{"formula": "h-BN", "sg": "P63/mmc", "case": "O on N's site next to a vacancy of B, at the measured lattice, charge 0, spin 1, about C2v symmetry, nucleus: B with 3 N at 1.40 to 1.45 Å, 1.4 Å from the atom with the most spin, mean of 2 alike", "xc": "r²SCAN on HSE06 geometries", "remark": "in a test radical the isotropic part was over 25% off the all-electron value", "isotropic ¹¹B hyperfine coupling constant [MHz]": -9.73, "b(¹¹B) (A∥ = a + 2b) [MHz]": 3.50}